Simulation summary

Bi at the Σ9 (111)/(-1-15) asymmetric [1-10] tilt boundary of an fcc Cu bicrystal, substituting for Cu 0.7 Å from the boundary plane, one solute atom per 1.00 nm²; r2SCAN (remark: this method missed its lab check); segregation energy from a substitutional site in bulk Cu (negative if bound) -0.62 eV